First-principles data

Formula & Space group & Case & Functional & Remark & Result \\
\hline
scandium orthotantalate (ScTaO4) & Cmmm, No. 65 & - & LDA & - & hole mass (harmonic mean over directions) 2.030 m_e \\
GaAl2P3 & I-4m2 & - & LDA & - & hole mass (harmonic mean over directions) 0.296 m_e \\
YAl2N3 & Cmc21 & +1% uniaxial strain along [010] & PBE & - & hole mass (harmonic mean over directions) 1.341 m_e \\
WMoSe3Te & P3m1, No. 156 & -3.6% biaxial strain in the (0001) plane, other dimensions held & PBE+D3(BJ) & - & hole mass (harmonic mean over directions) 2.047 m_e; energy relative to the unstrained cell 40.05 meV/atom; mean in-plane stress, positive in tension -9.150 GPa \\
InAlSb2 & P-4m2, No. 115 & +2% biaxial strain in the (110) plane, other dimensions held & revPBE & doubtful: the gap is so narrow that the bands may be inverted & hole mass (harmonic mean over directions) 0.053 m_e \\
Ga3Al3P5As & P3m1, No. 156 & +1% biaxial strain in the (0001) plane & PBEsol & - & hole mass (harmonic mean over directions) 0.330 m_e; energy relative to the unstrained cell 2.272 meV/atom; mean in-plane stress, positive in tension 1.829 GPa \\
HfZr2SiO8 & Pmm2 & - & mBJ & - & hole mass (harmonic mean over directions) 1.593 m_e \\
Sn3Ge3N8 & P-6, No. 174 & - & r2SCAN+rVV10 & doubtful & hole mass (harmonic mean over directions) 1.586 m_e \\
MgCd5Se3Te3 & P3m1 & +1% uniaxial strain along [0001], other dimensions held & PBEsol & doubtful: the gap is so narrow that the bands may be inverted & hole mass (harmonic mean over directions) 0.167 m_e \\
HfSi2O6 & C222, No. 21 & +5.4% shear strain between [100] and [010] & PBE & doubtful & hole mass (harmonic mean over directions) 2.250 m_e \\
HfZrSn2Se8 & C2, No. 5 & -2% biaxial strain in the (010) plane & PBE & doubtful & hole mass (harmonic mean over directions) 0.659 m_e \\
KLa2TaO6 & P21/c & - & optB88-vdW & doubtful & hole mass (harmonic mean over directions) 3.140 m_e \\
ZrSiC2 & R3m, No. 160 & on the lattice of TiSiC2 & BLYP & - & hole mass (harmonic mean over directions) 0.701 m_e \\
GaAlBP3 & C222_1, No. 20 & - & PBE & - & hole mass (harmonic mean over directions) 0.313 m_e \\
Cd3MgSn2O8 & Pm, No. 6 & +2% biaxial strain in the (100) plane, other dimensions held & PBEsol & doubtful & hole mass (harmonic mean over directions) 3.734 m_e; energy relative to the unstrained cell 8.836 meV/atom \\
Sc3YAl2N6 & C2/m, No. 12 & - & r²SCAN & - & hole mass (harmonic mean over directions) 0.381 m_e \\
CsNaPb2Br6 & P4/mmm & on the lattice of CsNaPb2I6 & PBEsol & - & hole mass (harmonic mean over directions) 0.245 m_e \\
CsLuS2O8 & C2/m, No. 12 & +1% biaxial strain in the (100) plane & PBE & doubtful & hole mass (harmonic mean over directions) 3.572 m_e \\
Ge8SSe7 & Pm, No. 6 & - & LDA+SOC & - & hole mass (harmonic mean over directions) 0.403 m_e \\
LaLuAl2O6 & R32, No. 155 & - & PBE & - & hole mass (harmonic mean over directions) 0.945 m_e \\
ScGaO3 & C2/m, No. 12 & +3.38% shear strain between [001] and [010] & PBEsol & doubtful & hole mass (harmonic mean over directions) 1.348 m_e \\
KScBr4 & Cmmm, No. 65 & +1.5% shear strain between [001] and [100] & PBE & - & hole mass (harmonic mean over directions) 2.691 m_e; energy relative to the unstrained cell 0.406 meV/atom; shear stress 0.235 GPa \\
ScIn2GaN4 & P3m1 & +2.4% biaxial strain in the (0001) plane & WC & - & hole mass (harmonic mean over directions) 0.383 m_e \\
CsRbPb2F6 & P4/mmm, No. 123 & - & PBE+D3(BJ) & - & hole mass (harmonic mean over directions) 0.361 m_e \\